DFT results

We ran PBEsol on HSE06 geometries on Ag(Ge) in germanium (at the measured lattice, charge -2, spin 1/2, about Cs symmetry, nucleus: Ge with 3 Ge at 2.41 to 2.45 Å and 1 Ag at 2.43 Å, 3.95 Å from the atom with the most spin, mean of 2 alike) (remark: probably depends on the cell's size; sensitive to the k-mesh; the isotropic part lacks core polarization) and found that its isotropic ⁷³Ge hyperfine constant is -14.8 MHz and its b(⁷³Ge) (hyperfine tensor with A∥ = a + 2b) is -2.10 MHz.